Calculated properties

With r2SCAN+U, we obtain for NaNiP₃O₉ (R3) a m_h (∥ ab) of 16 m_e and an effective mass of holes in the c direction of 24 m_e.

With r2SCAN+rVV10, we obtain for C₉H₁₃N₅O₃ (P1̄) a hole mass m_h at 6 degrees from [101] of 8.0 m_e, a hole mass m_h at 17 degrees from [101̄] of 13 m_e and a m_h* (2° from b*) of 34 m_e.

With r2SCAN+rVV10, we obtain for Sr₅Te₄S (I4/mmm) a m_h (∥ ab) of 0.47 m_e and an effective mass of holes in the c direction of 3.8 m_e.

Calculations on Cs3Sm2DySe6 (C2/m) with r2SCAN+rVV10 yield a hole effective mass along a of 0.56 m_e, a m_h* (∥ b) of 0.57 m_e and a hole effective mass m_h* normal to the (001) plane of 3.8 m_e.

Calculations on Ru2As3P (Pm) with r2SCAN meta-GGA yield a hole mass m_h at 6 degrees from [101̄] of 0.21 m_e, a m_h* (∥ b) of 0.34 m_e and a hole mass m_h at 2 degrees from [101] of 0.63 m_e.

Calculations on K₂SrPuO₄ (P2/m) with r2SCAN meta-GGA yield a hole mass m_h at 10 degrees from [101̄] of 9.4 m_e, a m_h* (∥ b) of 46 m_e and a hole mass m_h at 8 degrees from [101] of 47 m_e.

With r2SCAN meta-GGA, we obtain for KAlP₄O₁₂ (C2/m) a hole band mass in a direction inclined at 5° to [001] of 5.3 m_e, an effective mass of holes at 5° to the bc-plane normal of 22 m_e and a m_h* (∥ b) of 38 m_e.

With r2SCAN+U, we obtain for Mn₁₅CrO₃₂ (C2/m) a hole mass m_h at 8 degrees from [101̄] of 15 m_e, a m_h* (∥ b) of 23 m_e and a hole mass m_h at 2 degrees from [101] of 27 m_e.

Calculations on SrIn₂P₂ (P6₃/mmc) with r2SCAN+rVV10 yield a m_h (∥ ab) of 0.61 m_e and an effective mass of holes in the c direction of 0.082 m_e.

Calculations on Ba4P2O (I4mm) with r2SCAN+rVV10 yield a m_h (∥ ab) of 0.36 m_e and an effective mass of holes in the c direction of 1.5 m_e.

With r2SCAN+rVV10, we obtain for LiCaYBr₆ (P3̄1c) a m_h (∥ ab) of 6.7 m_e and an effective mass of holes in the c direction of 0.71 m_e.

Calculations on SrRh₂O₄ (Pmmn) with r2SCAN meta-GGA yield a m_h* (∥ b) of 4.3 m_e, a hole effective mass along a of 5.1 m_e and an effective mass of holes in the c direction of 11 m_e.

With r2SCAN meta-GGA, we obtain for Rb₃YTa₂O₈ (P3̄m1) a m_h (∥ ab) of 4.7 m_e and an effective mass of holes in the c direction of 4.1 m_e.

With r2SCAN+rVV10, we obtain for AlC₄N₂H₄Br₃ (C2/c) a hole mass m_h at 10 degrees from [101] of 2.8 m_e, a m_h* (∥ b) of 6.5 m_e and a hole mass m_h at 7 degrees from [101̄] of 16 m_e.

With r2SCAN meta-GGA, we obtain for Ca₃MnN₃ (P6₃/m) a m_h (∥ ab) of 50 m_e and an effective mass of holes in the c direction of 1.1 m_e.

With r2SCAN+rVV10, we obtain for K₇TaAs₄ (Pmn2₁) a hole effective mass along a of 2.9 m_e, a m_h* (∥ b) of 7.7 m_e and an effective mass of holes in the c direction of 16 m_e.